DFT results

PBEsol gives a W substitutional on vanadium (next to 6 N) in RuVCN in P3m1 (1 of 8 replaced) a substitution energy of 1.39 eV.
r2SCAN predicts that a vanadium substitutional on Ti (site 7 of 7) in HfTi₇Si₈ in Pm (1 of 14 replaced) has a lattice constant a of 5.012 Å, a lattice constant b of 3.646 Å, a lattice constant c of 13.06 Å, a mean distance from the doped site to its 7 nearest neighbours of 2.591 Å and a change in volume per atom of -0.779 %.